{"compound": "amorphous Si3N4 with 4.3 NH2 and 4.3 NH per 100 Å² of surface", "system": "reaction N-H* + Mo(PhEt)2 → N-Mo(PhEt)(PhEt·H)* (Mo(PhEt)2 = bis(ethylbenzene)molybdenum), 1.16 nm² surface unit cell", "method": "ωB97M-V//r2SCAN+rVV10", "remark": "r2SCAN+rVV10 missed its lab check on barriers; a lower path may exist; crowded by its periodic images; its edge-sharing tetrahedra may be unusually reactive; one patch of a glass that a learned potential made; the slab has a lower form", "barrier height measured from the adsorbed state [eV]": 2.31}
{"compound": "Si(100)-(2×1), with one H on each dimer atom", "system": "etch step (*Si)2(*SiH)GeF + HF(g) + H2O(g) → (*Si)2GeF2 + *SiH2 + H2O(g) (HF breaking the Ge-Si dimer bond, with H2O as the proton's relay; Ge in place of the reacting Si atom), 1.18 nm² cell", "method": "HSE06-D3(BJ)//r2SCAN+rVV10", "remark": "r2SCAN+rVV10 missed its lab check on barriers", "barrier height measured from the adsorbed state [eV]": 1.61, "energy of the transition state relative to the isolated reactants [eV]": 0.74, "reverse activation energy from the adsorbed products [eV]": 1.55}
{"compound": "a-SiO2 surface (4.1 OH·nm⁻²) after conversion of Mo(CO)6 to Mo(CO)5* with CO evolution", "system": "reaction Mo(CO)5* + H2 → Mo(CO)5(H2) (which leaves the surface), 1.45 nm² surface unit cell", "method": "r2SCAN+rVV10", "remark": "not checked against measurements; one patch of a glass that a learned potential made; the slab has a lower form", "barrier height measured from the adsorbed state [eV]": 0.42, "apparent barrier (transition state vs. separated reactants) [eV]": 0.35, "reaction energy before product desorption, relative to the separated reactants [eV]": 0.01, "ΔE_rxn (separated reactants → separated products) [eV]": 0.83, "ΔE_des (gaseous product) [eV]": 0.82}
{"compound": "clean Si0.5Ge0.5(100)-p(2×2) with buckled dimers", "system": "reaction SiCl4 → SiCl3* + Cl*, 1.22 nm² surface unit cell", "method": "r2SCAN+rVV10", "remark": "this method missed its lab check on barriers; a lower path may exist; one random arrangement of the alloy; the saddle covers only part of the step", "barrier height measured from the adsorbed state [eV]": 0.43, "apparent barrier (transition state vs. separated reactants) [eV]": -0.02}
{"compound": "a-HfO2 with an OH site density of 6.7 sites/nm²", "system": "reaction GeH4 → GeH3* + H* (with the H going to the surface's O), 1.19 nm² surface unit cell", "method": "optB88-vdW//r2SCAN+rVV10", "remark": "r2SCAN+rVV10 missed its lab check on barriers; one patch of a glass that a learned potential made; other bonds change too", "barrier height measured from the adsorbed state [eV]": 0.93, "apparent barrier (transition state vs. separated reactants) [eV]": 0.49}
{"compound": "AlN(10-10), with one NH2 on each top Al and one H on each top N", "system": "reaction NH2* + aniline → NHPh* + NH3 (surface group's replacement), 0.93 nm² cell", "method": "HSE06-D3(BJ)//r2SCAN+rVV10", "remark": "not checked against measurements; a lower path may exist", "intrinsic activation energy (adsorbed state to transition state) [eV]": 1.57, "ΔE‡ relative to separated reactants [eV]": 0.87, "reverse activation energy relative to the adsorbed products [eV]": 0.07}
{"compound": "amorphous Ta2O5 with 4.7 OH per nm², carrying the product of O-H* + Ru(dmbd)(CO)3 → O-Ru(CO)3(dmbd·H)*", "system": "reaction Ru(CO)3(dmbd·H)* + H2 → RuH(CO)3(dmbd·H)* + H* (with that H on an atom that held the fragment), 1.27 nm² surface unit cell", "method": "r2SCAN+rVV10", "remark": "not checked against measurements; one patch of a glass that a learned potential made; the precursor's own reaction is doubtful; the saddle may be that of another motion; the slab has a lower form", "barrier height measured from the adsorbed state [eV]": 1.00, "apparent barrier (transition state vs. separated reactants) [eV]": 0.89}